r2SCAN+rVV10 run on C9H16CuN2O7 (space group P-1, No. 2) finished: effective hole mass mh parallel to [10−1] = 7.1 mₑ
r2SCAN+rVV10 run on C8H7ClO2 (space group P21/c, No. 14) finished: mh* along c = 4.3 mₑ, hole effective mass along [010] = 27 mₑ, mh* normal to the bc plane = 31 mₑ